Calculations on orthorhombic BaCaAsI (space group #25) with PBEsol (remark: doubtful) yield a hole eff. mass (directional harmonic avg.) of 1.153 mₑ.
Calculations on orthorhombic Al$_{4}$P$_{3}$As (space group #38) (on the lattice of Ga4P3As) with PBE yield a hole eff. mass (directional harmonic avg.) of 0.306 mₑ.
Calculations on monoclinic BaPO$_{3}$ (space group #14) with rSCAN yield a hole eff. mass (directional harmonic avg.) of 3.089 mₑ.
With PBE+D4, we obtain for monoclinic CsNa$_{3}$S$_{2}$ (space group #12) (remark: doubtful) a hole eff. mass (directional harmonic avg.) of 3.784 mₑ.
With PBE, we obtain for SnSi2O6 (space group C222) (on the lattice of GeSi2O6) (remark: doubtful) a hole eff. mass (directional harmonic avg.) of 2.066 mₑ.
Calculations on rhombohedral CsKH$_{6}$SnO$_{6}$ (space group #146) with GLLB-SC (remark: doubtful) yield a hole eff. mass (directional harmonic avg.) of 3.994 mₑ.
Calculations on HfZrTi2O8 (space group Pmm2) (+4.5% shear strain between [001] and [010]) with PBEsol yield a hole eff. mass (directional harmonic avg.) of 1.753 mₑ, an elastic strain energy of 2.248 meV atom⁻¹ and a τ$_{shear}$ of 1.314 GPa.
With LDA, we obtain for monoclinic Ge$_{4}$SSe$_{3}$ (space group #8) (remark: doubtful: the k-points may have missed a band edge, or a crossing of bands) a hole eff. mass (directional harmonic avg.) of 1.680 mₑ.
With PBEsol, we obtain for orthorhombic Ga$_{3}$Al$_{2}$As$_{5}$ (space group #44) a hole eff. mass (directional harmonic avg.) of 0.139 mₑ.
With RPBE, we obtain for monoclinic In$_{3}$AlN$_{4}$ (space group #8) a hole eff. mass (directional harmonic avg.) of 0.167 mₑ.
Calculations on monoclinic Mg$_{2}$SiGeO$_{6}$ (space group #8) with PBE (remark: doubtful) yield a hole eff. mass (directional harmonic avg.) of 2.432 mₑ.
With PBE, we obtain for tetragonal KInTe$_{2}$ (space group #140) (+4.5% biaxial strain in the (110) plane, other dimensions held) a hole eff. mass (directional harmonic avg.) of 0.694 mₑ, an elastic strain energy of 17.06 meV atom⁻¹ and an average in-plane normal stress (+ tensile, − compressive) of 1.530 GPa.
With PBEsol, we obtain for tetragonal Sc$_{3}$GaAlN$_{5}$ (space group #107) (+1.5% biaxial strain in the (001) plane, other dimensions held) (remark: doubtful: the gap is so narrow that the bands may be inverted) a hole eff. mass (directional harmonic avg.) of 0.308 mₑ.
With revPBE, we obtain for trigonal YAl$_{4}$BN$_{6}$ (space group #156) (at 3 GPa) (remark: doubtful) a hole eff. mass (directional harmonic avg.) of 1.051 mₑ.
Calculations on monoclinic CuInCl$_{4}$ (space group #10) with LDA (remark: doubtful: the gap is so narrow that the bands may be inverted) yield a hole eff. mass (directional harmonic avg.) of 3.933 mₑ.
Calculations on orthorhombic GeSi$_{2}$S$_{6}$ (space group #21) with PBEsol yield a hole eff. mass (directional harmonic avg.) of 0.977 mₑ.
With r2SCAN, we obtain for monoclinic Si$_{2}$GeO$_{6}$ (space group #5) (+0.8% biaxial strain in the (001) plane) (remark: doubtful) a hole eff. mass (directional harmonic avg.) of 3.251 mₑ.
With PBE, we obtain for Ta3NbO10 (space group Pmm2) a hole eff. mass (directional harmonic avg.) of 1.901 mₑ.
Calculations on monoclinic Hf$_{2}$N$_{2}$O (space group #8) (+4.5% shear strain between [010] and [100]) with PBE yield a hole eff. mass (directional harmonic avg.) of 1.144 mₑ.
With LDA, we obtain for tetragonal KLi$_{3}$H$_{8}$N$_{4}$ (space group #82) (remark: doubtful) a hole eff. mass (directional harmonic avg.) of 5.046 mₑ.
With PBE, we obtain for rutile SnO$_{2}$ (space group #136) (-1.5% uniaxial strain along [001]) a hole eff. mass (directional harmonic avg.) of 1.464 mₑ, an elastic strain energy of 2.713 meV atom⁻¹ and a uniaxial stress (tension positive) of -4.543 GPa.
With PBEsol, we obtain for orthorhombic InGaO$_{3}$ (space group #62) (remark: doubtful: two programs disagree under PBEsol) a hole eff. mass (directional harmonic avg.) of 2.913 mₑ.
Calculations on LuAl3O6 (space group R3) with r2SCAN (remark: doubtful) yield a hole eff. mass (directional harmonic avg.) of 2.410 mₑ.
Calculations on rhombohedral RbGeI$_{3}$ (space group #160) with PBEsol (remark: doubtful: the gap is so narrow that the bands may be inverted) yield a hole eff. mass (directional harmonic avg.) of 0.032 mₑ.